Si3H8* dissociation to SiH3SiH2* and SiH3* on the Si-terminated Mo3Si(110) surface at a precoverage of 14.8 F nm⁻², 1.35 nm² of surface per periodic cell; harmonic transition-state theory on r2SCAN+rVV10//rev-vdW-DF2 (remark: the same calculation in rev-vdW-DF2 missed its lab check on clean surfaces' barriers; the surface itself rearranges; the layer rearranges into a higher form than its reference, and a lower one may exist; the layer rearranges into a lower form than its reference; the layer has a lower arrangement that the search missed; counts from the reactant's rearranged layer; the top may be too high, as its layer is in a higher form than the reactant's; may include a further rebuilding of the surface; the barrier may be too low, as DFT didn't follow the whole path; an earlier saddle may be higher); log10 of the backward rate constant in s⁻¹ (300 °C, per site at unit coverages): -15.8
step Si2H6* + I* → SiH3SiH2* + HI* on Si-terminated NbSi2(10-12) at a pre-existing I coverage of 5.2 per nm², 1.53 nm² of surface per periodic cell; harmonic transition-state theory on optB88-vdW//rev-vdW-DF2 (remark: the same calculation in rev-vdW-DF2 missed its lab check on clean surfaces' barriers; the layer rearranges into a higher form than its reference, and a lower one may exist; the barrier may be too high, as the path starts above the reactants' lowest state); log10 of the backward rate constant in s⁻¹ (300 °C, per site at unit coverages): -11.9
surface reaction SiCl4(a) → SiCl3(a) + Cl(a) on the Si termination of NiSi2(111) in the presence of 13.0 preadsorbed Si atoms per nm², 1.15 nm² of surface per periodic cell; harmonic transition-state theory on r2SCAN+rVV10//rev-vdW-DF2 (remark: the same calculation in rev-vdW-DF2 missed its lab check on clean surfaces' barriers; the surface itself rearranges; the saddle is mainly another motion than the bond's breaking); log10 of the backward rate constant in s⁻¹ (300 °C, per site at unit coverages): -2.2
HCHO* → HCO* + H* on Ru(0001) with 3.1 Me-amd per nm², 1.59 nm² cell, Me-amd: N,N'-dimethylacetamidinate; harmonic transition-state theory on rev-vdW-DF2 (remark: this method missed its lab check on clean surfaces' barriers; an adsorbed state may be short-lived); log10 of the backward rate constant in s⁻¹ (300 °C, per site at unit coverages): 8.8
Langmuir–Hinshelwood step CH3OH* + F* → CH3O* + HF* on the (111) surface of Rh precovered with 9.9 F per nm², 1.01 nm² of surface per periodic cell; harmonic transition-state theory on rev-vdW-DF2 (remark: this method missed its lab check on clean surfaces' barriers; an adsorbed state may be short-lived); log10 of the backward rate constant in s⁻¹ (300 °C, per site at unit coverages): 3.3
the reaction HCOOH* → COOH* + H* on Ir(111) precovered with 2.9 CH2CHCH2 per nm², 1.03 nm² cell; harmonic transition-state theory on RPBE//rev-vdW-DF2; log10 of the backward rate constant in s⁻¹ (300 °C, per site at unit coverages): 0.0
NH* dissociation to H* and N* on the Si/Ti-terminated Ti5Si3(0001) surface; harmonic transition-state theory on r2SCAN+rVV10//rev-vdW-DF2 (remark: the same calculation in rev-vdW-DF2 missed its lab check on barriers; run without spin, with rev-vdW-DF2's change with spin added; the program warned about an electronic state; an adsorbed atom has sunk below the surface); log10 of the backward rate constant in s⁻¹ (300 °C, per site at unit coverages): -20.1
the reaction Al(CH3CH(CH2)CH3)(Cp)* → Al(CH3CH(CH2)CH3)* + (Cp)* on Al-terminated NiAl(100); harmonic transition-state theory on optB88-vdW//rev-vdW-DF2 (remark: the same calculation in rev-vdW-DF2 missed its lab check on barriers; no saddle, as the path falls straight to the products); log10 of the backward rate constant in s⁻¹ (300 °C, per site at unit coverages): 1.4
elementary step Si3H8(ads) + Cl(ads) → SiH3SiH2SiH2(ads) + HCl(ads) on NiSi(111) (Ni/Si termination) precovered with 6.9 Cl atoms/nm², 1.16 nm² of surface per periodic cell; harmonic transition-state theory on RPBE//rev-vdW-DF2 (remark: the surface itself rearranges); log10 of the backward rate constant in s⁻¹ (300 °C, per site at unit coverages): 0.7
splitting of surface-bound SiH2I2 into surface-bound SiHI2 and H on the Co/Si-terminated (100) face of CoSi already carrying 5.1 adsorbed iodine atoms per square nanometer, 1.17 nm² of surface per periodic cell; harmonic transition-state theory on RPBE//rev-vdW-DF2 (remark: the layer rearranges into a higher form than its reference, and a lower one may exist; the search may have missed a lower arrangement of the layer); log10 of the backward rate constant in s⁻¹ (300 °C, per site at unit coverages): 10.7
the reaction CH3OH* → CH3* + OH* on Mo(110) precovered with 2.3 (Cp) per nm², 1.75 nm² cell; harmonic transition-state theory on RPBE//rev-vdW-DF2; log10 of the backward rate constant in s⁻¹ (300 °C, per site at unit coverages): -6.7
SiBr3CH3(a) → SiBr2CH3(a) + Br(a) on the Si-terminated (110) face of Mo5Si3; harmonic transition-state theory on rev-vdW-DF2 (remark: this method missed its lab check on barriers; DFT didn't follow the whole path); log10 of the backward rate constant in s⁻¹ (300 °C, per site at unit coverages): -4.7; log10 of the reaction probability per collision from the gas (300 °C): -3.6
the reaction SiH2Cl2* → SiH2Cl* + Cl* on Si-terminated IrSi(011) (axes b < a < c) precovered with 2.5 CH2CHCH2 per nm², 1.57 nm² cell; harmonic transition-state theory on RPBE//rev-vdW-DF2 (remark: DFT didn't follow the whole path); log10 of the backward rate constant in s⁻¹ (300 °C, per site at unit coverages): -5.8; log10 of the reaction probability per collision from the gas (300 °C, if the layer doesn't block it): -17.0
surface AlH(CH3)2 splitting into AlH(CH3) and CH3, all adsorbed, on Al/Ir-terminated IrAl(110) precovered with 7.8 CH3 per nm², 1.02 nm² of surface per periodic cell; harmonic transition-state theory on r2SCAN+rVV10//rev-vdW-DF2 (remark: the same calculation in rev-vdW-DF2 missed its lab check on clean surfaces' barriers; the surface itself rearranges; the layer rearranges into a higher form than its reference, and a lower one may exist; the saddle has no imaginary mode on a rigid slab); log10 of the backward rate constant in s⁻¹ (300 °C, per site at unit coverages): -3.2
EtCp ligand dissociation, Al(N(CH3)2)2(EtCp)* → Al(N(CH3)2)2* + (EtCp)*, on the Al-terminated Ni2Al3(10-11) surface; harmonic transition-state theory on rev-vdW-DF2 (remark: this method missed its lab check on barriers); log10 of the backward rate constant in s⁻¹ (300 °C, per site at unit coverages): 4.6; log10 of the reaction probability per collision from the gas (300 °C): 0.0
H loss from SiH3Cl* to give SiH2Cl* and H* on the Si-terminated (112) facet of tetragonal-phase MoSi2 already carrying 19.4 Mo adatoms per nm², 1.24 nm² of surface per periodic cell; harmonic transition-state theory on r2SCAN+rVV10//rev-vdW-DF2 (remark: the same calculation in rev-vdW-DF2 missed its lab check on clean surfaces' barriers; an adsorbed state may be short-lived; the path may rise further; only an estimate, as no saddle converged); log10 of the backward rate constant in s⁻¹ (300 °C, per site at unit coverages): -11.0